1. HgIn2 in I4/mmm, (100) surface, 6.8 Å film: PBEsol surface formation energy 0.54 J m-2
2. HfSiO4 in Cmmm, (010) surface, 6.6 Å film: PBE surface formation energy 0.91 J m-2
3. Re2AlB2 (110) in Cmmm, No. 65, 5.9-Å-thick slab: r2SCAN surface formation energy 3.04 J m-2
4. Nb3Mo4 in C2/m, (001) surface, 14.2 Å film: MACE-MPA-0 (machine-learned potential) surface formation energy 2.82 J m-2
5. AuCuSn2 (10-10) in P-3m1, No. 164, 11.0-Å-thick slab: WC surface formation energy 0.97 J m-2
6. Zr2Si (dizirconium silicide) in I4/mcm, No. 140, (101) facet, 10.3-Å-thick slab: LDA (remark: doubtful: it includes the strain energy of another functional's geometry) surface formation energy 2.37 J m-2
7. TiVC2 (110) in P4/mmm, No. 123, 8.4-Å-thick slab: PBE (remark: doubtful: it includes the strain energy of another functional's geometry) surface formation energy 1.28 J m-2
8. Al2CS (11-20) in R3m, No. 160, 3.4-Å-thick slab: PBEsol surface formation energy 0.79 J m-2
9. Cu3Al2 (100) in C2/m, No. 12, 10.6-Å-thick slab: WC (remark: doubtful: it includes the strain energy of another functional's geometry) surface formation energy 1.65 J m-2
10. HfTi2Si3C6 in Cm, (010) surface, 9.7 Å film: PET-OMAD-S (machine-learned potential) surface formation energy 1.86 J m-2
11. NaAlSi in P4/nmm, (100) surface, 12.3 Å film: PBE+D3(BJ) (remark: doubtful: it includes the strain energy of another functional's geometry) surface formation energy 0.86 J m-2
12. PtZnAl4 (100) in I422, No. 97, 9.2-Å-thick slab: PBE (remark: doubtful: it includes the strain energy of another functional's geometry) surface formation energy 1.08 J m-2
13. Al3InP2Sb2 in Cm, (010) surface, 6.3 Å film: PET-OMat-S+D3(BJ) (machine-learned potential) surface formation energy 0.82 J m-2
14. GaAlAsSb in P3m1, (11-20) surface, 6.3 Å film: PBE surface formation energy 0.47 J m-2
15. monoclinic Cr3Se4 (001), 11.4-Å-thick slab: PBE surface formation energy 1.02 J m-2
16. ZrRuN2 in R-3m, (11-20) surface, 10.0 Å film: PBE surface formation energy 2.67 J m-2